Compound & Symmetry & Functional & Result \\
\hline
Re2SSeTe2 & R3m & r²SCAN+D3(BJ) & calculated band gap 0.00 eV \\
Co$_3$NiSi$_4$Y$_2$ & C222, #21 & BEEF-vdW & density of states within about 0.2 eV of the Fermi level 0.705 states/eV per atom \\